First-principles data

Calculations on CaU2N4 in #166 with a search for the first reaction (r2SCAN), in part estimated by learned potentials yield a mass that the first step takes up as Fe of 12.2 %.